With DFT-r2SCAN, we obtain for the (001) surface of Er2OsAl4Si2 [I4/mmm] an adsorption energy of OH by r2SCAN of -1.41 eV, an adsorption energy of Cl by r2SCAN of -2.11 eV and an adsorption energy of Cl less that of OH by r2SCAN of -0.698 eV. Calculations on Ti3Nb2Mo [P21/m] with DFT-r2SCAN (remark: −2.72 eV and −2.79 eV on other faces) yield an adsorption energy of OH by r2SCAN of -2.502 eV. With DFT-r2SCAN, we obtain for a Co3LiO6(1 0 -1) slab [C2/m] (slab: large) an adsorption energy of OH by r2SCAN of 0.86 eV, an adsorption energy of OOH by r2SCAN of 3.93 eV and an adsorption energy of OH less that of OOH by r2SCAN of -3.079 eV. Calculations on a B2 MgSc(1 0 0) slab [Pm-3m] with DFT-r2SCAN yield an adsorption energy of OH by r2SCAN of -2.52 eV. With DFT-r2SCAN, we obtain for a RuNa4O4(0 0 1) slab [I4/m] an adsorption energy of OH by r2SCAN of -0.46 eV. With DFT-r2SCAN, we obtain for a NiCaAs2(0 0 1) slab [Cmcm] (slab: large) an adsorption energy of OH by r2SCAN of -0.45 eV, an adsorption energy of COOH by r2SCAN of -1.24 eV and an adsorption energy of OH less that of COOH by r2SCAN of 0.79 eV. With DFT-r2SCAN, we obtain for an Au4Pd4Li(3 0 1) slab [I4/mmm] an adsorption energy of OH by r2SCAN of 0.15 eV, an adsorption energy of OOH by r2SCAN of 3.63 eV and an adsorption energy of OH less that of OOH by r2SCAN of -3.478 eV. Calculations on a Cu8ZrMg3(0001) slab [P3m1] with DFT-r2SCAN yield an adsorption energy of OH by r2SCAN of -1.38 eV, an adsorption energy of Cl by r2SCAN of -1.81 eV and an adsorption energy of Cl less that of OH by r2SCAN of -0.429 eV. Calculations on an InNi2Tb2(0 1 0) slab [Cmmm] with DFT-r2SCAN yield an adsorption energy of OH by r2SCAN of -1.96 eV, an adsorption energy of Cl by r2SCAN of -2.77 eV and an adsorption energy of Cl less that of OH by r2SCAN of -0.808 eV. With DFT-r2SCAN, we obtain for MgZrGa2 [P4/mmm] an adsorption energy of OH by r2SCAN of -1.729 eV and an adsorption energy of H less that of OH by r2SCAN of 1.19 eV. Calculations on TaZrSi [Pnma] with DFT-r2SCAN (remark: −2.46 eV on another face) yield an adsorption energy of OH by r2SCAN of -2.743 eV. With DFT-r2SCAN, we obtain for ScTi5N4 [C2/m] (remark: −2.29 eV on another face) an adsorption energy of OH by r2SCAN of -1.916 eV.